Computed values

Calculations on thermal ALD of ruthenium on Ru(0001) with [RuCl₂(CO)₃]2 as the precursor and B₂H₆ as the co-reactant (doses: 10 Pa for 2 s then 100 Pa for 10 s, with 5 s purges) with a mean-field microkinetic model on rev-vdW-DF2 (worse than guessing on published processes) (remark: this model missed its lab check; the model has no sink for the precursor's carbon, so any that stays limits growth; unlimited, CVD-like growth from an endless supply of gas) yield a net Ru loading per cycle at T = 200 °C of 36 atoms/nm², a net Ru loading per cycle at T = 300 °C of 40 atoms/nm² and a net Ru loading per cycle at T = 400 °C of 59 atoms/nm².